{"formula": "Al₃As₄In", "sg": "P-43m, no. 215", "case": "point defect Co_In, ordered alloy, under the most favorable growth conditions for the defect, Δμ_Co = -0.17 eV and Δμ_In = -0.44 eV relative to the elemental phases", "xc": "r2SCAN with HSE06 band edges", "remark": "the defect may not keep this charge in a larger cell; not checked against measurements", "formation energy with Fermi level at valence band top (charge +2) [eV]": 2.09}